We ran rev-vdW-DF2 on Mo₂O₅ (space group Cmmm) and found that its ΔHf is -2.1 eV atom⁻¹.
We ran DFT-PBEsol on YNiGa3 (space group Cmmm) and found that its volume per atom is 18 Å3/atom.
We ran Tersoff (force field) on GeSi₃ (space group C2/m) and found that its volume per atom is 21 Å3/atom.
We ran DFT-PBEsol on InGaAlSb₃ (space group P3m1) (remark: without LO-TO splitting) and found that its highest phonon wavenumber at q = 0 (without LO–TO splitting) is 311 cm⁻¹.